First-principles data

| formula | symmetry | method | remark | lattice thermal conductivity along the a axis at 300 K from the Boltzmann transport equation with r2SCAN [W/(m·K)] | κ_lat,b (300 K, BTE, r2SCAN) [W/(m·K)] | lattice contribution to the c-axis thermal conductivity at 300 K from Boltzmann transport theory at the r2SCAN level [W/(m·K)] | average LTC at 300 K excluding isotope scattering, from r2SCAN Boltzmann transport calculations [W/(m·K)] | lattice thermal conductivity along the most conductive direction at 300 K (BTE, r2SCAN) [W/(m·K)] |
|---|---|---|---|---|---|---|---|---|
| Ir1 La6 O12 | #148 | r2SCAN | without scattering by spins | 3.71 | 3.71 | 4.68 | 4.03 | 4.68 |